tetragonal (P42/nmc) phase of Hf₀.₅Zr₀.₅O₂ doped with Y on 12.5% of cation sites, with 3.12% of the O sites vacant for charge compensation, in-plane lattice fixed to the polar phase's (111) plane at -2% biaxial strain, most stable orientation of this phase, one Hf₁₄Zr₁₄Y₄O₆₂ special quasirandom structure by HSE06 on r2SCAN+rVV10 geometries (remark: the same calculation in r2SCAN+rVV10 missed its lab check) => energy relative to the polar Pca21 film -21.6 meV per formula unit
diffusion of the pair of substitutional Si and a vacancy on Ti sites along the Σ13 (510)[001] symmetric tilt grain boundary in rock-salt TiN by PBEsol (remark: not checked against measurements) => migration barrier (along [1-50]) 4.14 eV
amorphous Ga₂O₃, O atom (bonded to 3 Ga; 3.14 Å from the defect) at interstitial H (charge -1; as a hydroxyl; nearest metals Ga at 2.4 Å, Ga at 2.4 Å, Ga at 2.5 Å, Ga at 3.0 Å and Ga at 3.2 Å) by LAK on r2SCAN geometries (remark: such values missed their lab check; a learned potential made the glass; metals trap two of the electrons) => quadrupole coupling C_Q of ¹⁷O 4.86 MHz
a-GeSe₂, reaction Se-Se + H2 → Se-H + H-Se of one molecule with one Se-Se bond, at one 2.35 Å bond picked as typical, with the attacked Se bonded to 1 Se and 1 Ge, and the leaving Se to 1 Se and 1 Ge at an angle of 94° to the bond, in the product by r2SCAN+rVV10 (remark: a learned potential made the glass) => Bader charge of the attacked Se -0.18 e, Bader charge of the leaving Se -0.16 e, Bader charge of the molecule's attacking H -0.03 e, Bader charge of the transferred H -0.02 e
HF-covered rutile SnO₂(110) (3.1 HF/nm², initially bare), 1.29 nm² surface cell by r2SCAN+rVV10 (remark: sensitive to the slab's thickness) => mean Bader charge before the modification (surface Sn bonded to 1 F of the added atoms) 2.53 e, mean Bader charge after the modification (surface Sn bonded to 1 F of the added atoms) 2.64 e, mean length of the intact back bonds to O before the modification (surface Sn bonded to 1 F of the added atoms) 2.035 Å, mean length of the intact back bonds to O after the modification (surface Sn bonded to 1 F of the added atoms) 2.078 Å
amorphous In-Ga-Zn oxide (In:Ga:Zn = 2:3:1), O atom (bonded to 2 In and 1 Ga; 2.92 Å from the defect) at an O vacancy holding one H (charge -1; as H on metal; the missing O was bonded to 1 In, 2 Ga and 1 Zn; nearest metals In at 1.6 Å, Ga at 2.0 Å, Ga at 2.1 Å, Zn at 2.7 Å and Ga at 3.5 Å) by r²SCAN (remark: such values missed their lab check; a learned potential made the glass; it may ionize in a larger cell; metals trap two of the electrons, and in HSE06 such forms are almost never as stable as charge +1; the sign means little, as η is near 1) => quadrupole coupling C_Q of ¹⁷O 4.30 MHz, field-gradient asymmetry η 0.96
bare Co(0001), surface Co atom (bonded to 9 Co, and to I and Hf of the adsorbate; level with the adsorbate-free surface's top heavy atom; one of 2 alike) beside intact adsorbed HfI4, coverage 1.19 per nm² by PBEsol ΔSCF on r2SCAN+rVV10 geometries (remark: its lab check passed, but had no case like this; about the mean of a spin-split line) => core-level Co 2p3/2 binding-energy shift (relative to the substrate's own line) -0.16 eV
Si dangling bond (backed by three Si) with added NH2 near the interface of nitrided SiO2 on Si(001), distance from interface 1 into the Si: 1.4 Å by r²SCAN (remark: one site in one model; the site was built around H, so may be tight; a lower structure may be missing; its depth differs with its charge; not checked against measurements) => passivation reaction energy (negative if exothermic) exchanging atoms with N2 molecules and H2 molecules (Fermi level at mid-gap of Si) -2.25 eV, passivation reaction energy (negative if exothermic) from NH3, releasing 1/2 H2 (Fermi level at mid-gap of Si) -1.26 eV